Computed values

HSE06 at r2SCAN's lattice run on β-silicon nitride (space group P63/m, #176), hafnium–magnesium defect pair (Hf_Si–Mg_Si), net charge -1, C1 with pseudo-Cs symmetry finished: mean distance from Mg to 3 N neighbours (for the defect's Mg) = 1.920 Å